1. β-phase Si3N4(0001) covered by 6.0 OH and 6.0 NH per nm², reaction O-H* + Ru(PhEt)(Et-chd) → O-Ru(PhEt)(Et-chd·H)* (Ru(PhEt)(Et-chd) = (1-ethyl-1,4-cyclohexadiene)(ethylbenzene)ruthenium), 1.50 nm² supercell, gas pressure 10 Pa: transition-state theory on ωB97M-V//r2SCAN+rVV10 (remark: r2SCAN+rVV10 missed its lab check on sticking probabilities; a lower path may exist; the slab has a lower form) Arrhenius activation energy of the surface reaction starting from the adsorbed state at 250 °C 1.10 eV, log10 of the rate constant from the adsorbed state in s⁻¹ at 250 °C 1.5, base-10 logarithm of the reverse rate coefficient in s⁻¹ at 250 °C 8.9, base-10 logarithm of the per-site forward rate in s⁻¹ at 250 °C, assuming no reverse reaction -4.1
2. amorphous TiO2 with 4.1 OH per nm², reaction O-H* + HfCl4 → O-HfCl3* + HCl at a full inhibitor layer of (dimethylamino)trimethylsilane (bound by SiMe3(NMe2) + H* → SiC3H9* + C2H7N; 3.4 per nm²), less one molecule per cell,, 1.46 nm² cell, gas at 10 Pa: transition-state theory on rev-vdW-DF2//r2SCAN+rVV10 (remark: not checked against measurements; one patch of a glass that a learned potential made; with estimated vibrations) Arrhenius activation energy of the surface reaction starting from the adsorbed state at 250 °C 0.79 eV, log10 of the rate constant from the adsorbed state in s⁻¹ at 250 °C 5.5, base-10 logarithm of the reverse rate coefficient in s⁻¹ at 250 °C 10.0, log10 of the probability of reaction per gas-surface collision at 250 °C -0.3
3. bare W(110) slab, reaction HfCpCl3 → Hf(C5H5)Cl2* + Cl* (HfCpCl3 = trichloro(cyclopentadienyl)hafnium) at a full inhibitor layer of butanethiol (bound by BuSH → C4H9* + S* + ½ H2; 2.7 per nm²), less one molecule per cell,, 1.48 nm² supercell, gas pressure 10 Pa: transition-state theory on r2SCAN+rVV10 (remark: not checked against measurements; with estimated vibrations) Arrhenius activation energy of the surface reaction starting from the adsorbed state at 250 °C 0.41 eV, log10(A / s⁻¹) for the reaction from the adsorbed state at 250 °C 13.1, log10 of the rate constant from the adsorbed state in s⁻¹ at 250 °C 9.2, base-10 logarithm of the reverse rate coefficient in s⁻¹ at 250 °C 8.6, base-10 logarithm of the per-site forward rate in s⁻¹ at 250 °C, assuming no reverse reaction 4.1
4. bare Mo(110) slab, reaction HfCl4 → HfCl3* + Cl* at a full inhibitor layer of (dimethylamino)trimethylsilane (bound by SiMe3(NMe2) → SiC5H14N* + ½ H2; 2.0 per nm²), 1.54 nm² supercell, gas pressure 10 Pa: transition-state theory on r2SCAN+rVV10 (remark: not checked against measurements; from a constrained structure, not a true saddle; other bonds change too; the inhibitors move aside, over an unknown barrier; the rate leaves out the wait in a deeper state, so may be far too fast; the top may be a constrained point on the way into the layer; with estimated vibrations) Arrhenius activation energy of the surface reaction starting from the adsorbed state at 250 °C 0.26 eV, log10(A / s⁻¹) for the reaction from the adsorbed state at 250 °C 12.1, log10 of the rate constant from the adsorbed state in s⁻¹ at 250 °C 9.6, base-10 logarithm of the reverse rate coefficient in s⁻¹ at 250 °C -3.6, log10 of the probability of reaction per gas-surface collision at 250 °C -3.6
5. bare Cu(111) slab, reaction [C2H5S]* + HfCl4 → Cl* + [C2H5S]HfCl3 at a full inhibitor layer of ethanethiol (bound by EtSH → C2H5S* + ½ H2; 6.1 per nm²), 1.48 nm² supercell, gas pressure 10 Pa: transition-state theory on optB88-vdW//r2SCAN+rVV10 (remark: not checked against measurements; a lower path may exist; from a constrained structure, not a true saddle; the top may be a constrained point on the way into the layer; with estimated vibrations) Arrhenius activation energy of the surface reaction starting from the adsorbed state at 250 °C 1.24 eV, log10 of the rate constant from the adsorbed state in s⁻¹ at 250 °C 0.8, base-10 logarithm of the reverse rate coefficient in s⁻¹ at 250 °C 11.7, log10 of the probability of reaction per gas-surface collision at 250 °C -12.8
6. W native oxide, modeled as a-WO3 with 4.1 OH/nm², reaction MoCl5 → MoCl4* + Cl* at a full inhibitor layer of (dimethylamino)trimethylsilane (bound by SiMe3(NMe2) + H* → SiC3H9* + C2H7N; 2.7 per nm²), 1.46 nm² supercell, gas pressure 10 Pa: transition-state theory on HSE06-D3(BJ)//r2SCAN+rVV10 (remark: not checked against measurements; a higher saddle may lie on the way; an unconfirmed saddle; one patch of a glass that a learned potential made; with estimated vibrations) Arrhenius activation energy of the surface reaction starting from the adsorbed state at 400 °C 1.03 eV, log10 of the rate constant from the adsorbed state in s⁻¹ at 400 °C 3.4, base-10 logarithm of the per-site forward rate in s⁻¹ at 400 °C, assuming no reverse reaction -5.4
7. silicon (100) surface, 2×1 dimer reconstruction, with one chlorine atom on each dimer atom, reaction Cl* + PH2(tBu) → PH(tBu)* + HCl (PH2(tBu) = (tert-butyl)phosphine), 1.18 nm² supercell, gas pressure 10 Pa: transition-state theory on r2SCAN+rVV10 (remark: this method missed its lab check on sticking probabilities; a higher saddle may lie on the way; the saddle may be that of another motion) Arrhenius activation energy of the surface reaction starting from the adsorbed state at 250 °C 1.05 eV, log10(A / s⁻¹) for the reaction from the adsorbed state at 250 °C 10.4, log10 of the rate constant from the adsorbed state in s⁻¹ at 250 °C 0.3, base-10 logarithm of the reverse rate coefficient in s⁻¹ at 250 °C 6.4, log10 of the probability of reaction per gas-surface collision at 250 °C -13.9
8. a-SiO2 with an OH site density of 4.1 sites/nm², reaction O-H* + Ru(tmm)(CO)3 → O-Ru(CO)3(tmm·H)* (Ru(tmm)(CO)3 = tricarbonyl(trimethylenemethane)ruthenium) at a full inhibitor layer of butyl(dimethylamino)dimethylsilane (bound by SiMe2(nBu)(NMe2) + H* → SiC6H15* + C2H7N; 2.1 per nm²), less one molecule per cell,, 1.45 nm² supercell, gas pressure 10 Pa: transition-state theory on optB88-vdW//r2SCAN+rVV10 (remark: not checked against measurements; from a constrained structure, not a true saddle; one patch of a glass that a learned potential made; the slab has a lower form; with estimated vibrations) Arrhenius activation energy of the surface reaction starting from the adsorbed state at 250 °C 1.13 eV, log10 of the rate constant from the adsorbed state in s⁻¹ at 250 °C 1.0, base-10 logarithm of the reverse rate coefficient in s⁻¹ at 250 °C 2.0, base-10 logarithm of the per-site forward rate in s⁻¹ at 250 °C, assuming no reverse reaction -5.0